AgAl in P3m1, point defect Au_Ag (site 3 of 3), 8.33% Au; r2SCAN+SOC; density of electronic states g(E) within roughly 0.4 eV on either side of the Fermi level: 0.266 states/eV per atom
MnTiVSe4 in P1, point defect Mg_Ti, 1 in 4; r2SCAN+rVV10 (remark: doubtful: it includes the strain energy of another functional's geometry); energy of substitution: 1.15 eV
ordered In0.875Al0.125P0.875As0.125 in Pm, point defect Vac_P^0 (site 2 of 7), 32-atom cell, from the pure elements; r2SCAN; ΔEf: 2.60 eV
ordered La2AsTe0.5S0.5 in Imma; PET-OMAD-S (machine-learned potential); bulk modulus B0: 70 GPa
ScZrSnC(11-20) slab in P63mc, 8.3 Å film; r2SCAN; average nearest-neighbor distance: 2.405 angstrom; slab thickness between the outermost nuclei: 6.653 angstrom; smallest interatomic separation: 2.119 angstrom
Sn2PbCd2S5 in C2/m; MS-PBEl; direction-averaged hole mass mh (harmonic mean): 0.277 m0
TaMoS3Se in Pmc21, atomically thin sheet, 2 layers; MS0; density of electronic states g(E) within roughly 0.2 eV on either side of the Fermi level: 0.387 states/eV per atom
Hf3Se2Te4 in P3m1, point defect Vac_Se^0 (site 1 of 2), 36-atom cell; r2SCAN+D3(BJ); avg. 1NN radial relaxation around the defect (+ outward, − inward): 0.026 angstrom; greatest distance moved by any host atom: 0.029 angstrom
ordered Cd0.5Hg0.5Se0.5Te0.5 in R3m, point defect Vac_Cd^0, 28-atom cell; r2SCAN; avg. 1NN radial relaxation around the defect (+ outward, − inward): -0.314 angstrom; greatest distance moved by any host atom: 0.333 angstrom
Ti4V3C3N4 in R3m; LDA; density of electronic states g(E) within roughly 0.4 eV on either side of the Fermi level: 0.501 states/eV per atom
ScZrGa4(010) slab in Imm2, 9.8 Å film; r2SCAN; work function φ: 4.31 eV
Ti2WRu in P4/mmm, (110) surface, 10.9 Å film; PBEsol; work function φ: 4.53 eV
LaOsGe3(100) slab in I4mm, 17.7 Å film; r2SCAN+D3(BJ); density of electronic states g(E) within roughly 0.2 eV on either side of the Fermi level: 0.392 states/eV per atom
MgW2O6 in Pmn21; N12; density of electronic states g(E) within roughly 0.4 eV on either side of the Fermi level: 0.352 states/eV per atom
SrRhAs in P63/mmc, point defect Y_Sr, 1 in 8; HISS (remark: doubtful: the cells may differ in a second way, such as a distortion that only some of them made, so their differences needn't come from the stated change); density of electronic states g(E) within roughly 0.4 eV on either side of the Fermi level: 0.474 states/eV per atom
MgTiCu4In2 in P4/mmm, point defect Hf_Ti, 1 in 4; PBEsol; density of electronic states g(E) within roughly 0.4 eV on either side of the Fermi level: 0.343 states/eV per atom